DFT results

## P3 Rh4 Sr1 (P4/mmm)
r²SCAN results
enthalpy of formation: -0.99 eV/atom